First-principles data

crystal; space group; theory; bulk modulus [GPa]
hexagonal ZrVP; P6̄2m; MACE-MPA-0 (machine-learned potential); 188